Measurements on Sn (Fd-3m) find a bulk modulus of 42.6 GPa (α (diamond cubic)). Calculations on α-Sn (space group Fd-3m) with GGA-PBEsol yield a B$_0$ of 42 GPa.